Computed values

Task: estimate the r2SCAN meta-GGA result for Ca2PdSiC6 (P-6m2).
Answer: ρ 3.50 g/cc, E$_{hull}$ (compound itself excluded from the hull) -32 meV per atom, atomisation energy per atom 6.21 eV atom⁻¹ and N(E$_F$) 0.38 per eV per atom

Task: estimate the DFT (PBEsol) result for Al1 Ho1 O1 Si1 (#129).
Answer: ρ 5.85 g/cc and N(E$_F$) 0.06 per eV per atom

Task: estimate the DFT (PBEsol) result for Ge1 Sc1 Ti1 (#129).
Answer: ρ 5.09 g/cc and N(E$_F$) 0.81 per eV per atom

Task: estimate the r2SCAN meta-GGA result for LiLaPbSi (Cmcm).
Answer: ρ 6.80 g/cc, E$_{hull}$ (compound itself excluded from the hull) 34 meV per atom, atomisation energy per atom 3.86 eV atom⁻¹ and N(E$_F$) 0.22 per eV per atom

Task: estimate the r2SCAN meta-GGA result for B2 Li2 S5 (#63).
Answer: ρ 1.82 g/cc, E$_{hull}$ (compound itself excluded from the hull) 7 meV per atom and atomisation energy per atom 4.19 eV atom⁻¹

Task: estimate the r2SCAN meta-GGA result for PdBe4Cd (F-43m).
Answer: ρ 6.54 g/cc, E$_{hull}$ (compound itself excluded from the hull) 108 meV per atom, atomisation energy per atom 3.58 eV atom⁻¹ and N(E$_F$) 0.15 per eV per atom

Q: What does vdW-DF-cx give for Ba1 Cd1 S2 (#36)?
A: The ρ is 4.93 g/cc.

Q: What does r²SCAN+rVV10 give for CaZnSn (P63mc)?
A: The ρ is 5.34 g/cc, the E$_{hull}$ (compound itself excluded from the hull) is -56 meV per atom, the atomisation energy per atom is 3.06 eV atom⁻¹ and the N(E$_F$) is 0.09 per eV per atom.

Task: estimate the r2SCAN meta-GGA result for Fe1 P2 W1 (#194).
Answer: ρ 9.32 g/cc, E$_{hull}$ (compound itself excluded from the hull) 25 meV per atom, atomisation energy per atom 5.26 eV atom⁻¹ and N(E$_F$) 0.33 per eV per atom

Q: What does r2SCAN meta-GGA give for TmAlB4 (Pbam)?
A: The ρ is 6.68 g/cc, the E$_{hull}$ (compound itself excluded from the hull) is -23 meV per atom and the N(E$_F$) is 0.09 per eV per atom.

Q: What does DFT (PBE) give for B1 Be1 Ti1 (#74)?
A: The ρ is 3.80 g/cc, the E$_{hull}$ (compound itself excluded from the hull) is 20 meV per atom, the atomisation energy per atom is 5.70 eV atom⁻¹ and the N(E$_F$) is 0.34 per eV per atom.

Q: What does r2SCAN meta-GGA give for Li3 Pb1 (#225)?
A: The ρ is 5.12 g/cc, the atomisation energy per atom is 2.27 eV atom⁻¹ and the N(E$_F$) is 0.313 per eV per atom.
When it is measured, the density is 5.06 g/cm³ (β-Li3Bi type, X-ray density, X-ray diffraction).